| formula | space group | system | method | remark | result | experimental value |
|---|---|---|---|---|---|---|
| AgCu₂Al₄ | I4mm, tetragonal | (100)-oriented surface, 5.5-Å-thick slab | v2-sregTM | doubtful: the cells may differ in a second way, such as a distortion that only some of them made, so their differences needn't come from the stated change | work function 4.06 eV | - |
| AuAsTe | - | slab model of the (010) surface, ≈8-Å-thick layer with the outermost As substituted by P, indices in the ordered crystal's lattice basis | DFT (r2SCAN) | - | calculated electronic band gap 0.00 eV | - |
| Ti₃VGe₄Si₄ | C2, monoclinic | neutral H interstitial defect (Hᵢ), 36-atom supercell | DFT (r2SCAN) | - | maximum change in position of a host atom 0.151 angstrom | - |
| ordered NiSe₀.₅S₁.₅ | P3̄m1, trigonal | isolated sheet, 2-layer | r²SCAN+D3(BJ) | - | mean nearest-neighbour (NN) spacing 2.262 angstrom; geometric thickness (center to center of the outermost atoms) 7.593 angstrom; avg. interlayer spacing 4.843 angstrom | - |
| CsHSe | P21/m | - | hybrid DFT (HSE06) | - | formation enthalpy -0.80 eV atom⁻¹ | CsHSe (Pm-3m): formation enthalpy = -36.7 kcal/mol (298 K) |
| Ca₆LaTe₈ | I4/mmm, tetragonal | neutral Te vacancy (V_Te) (5-fold site), 30-atom supercell | DFT (r2SCAN) | - | average outward movement of the atoms coordinating the defect site 0.223 angstrom; maximum change in position of a host atom 0.293 angstrom | - |
| Au₅Cu₄Al | P4/mmm, tetragonal | Cd-for-Au substitution (Cd_Au) (next to 2 Au and 8 Cu), 1-in-20 replacement | r²SCAN+SOC | doubtful: it includes the strain energy of another functional's geometry | substitutional energy 0.09 eV | - |
| Ga₂Al₃PAs₄ | Imm2, orthorhombic | (010)-oriented surface, 8.0-Å-thick slab | DFT (PBEsol) | - | VBM depth below vacuum 5.27 eV | - |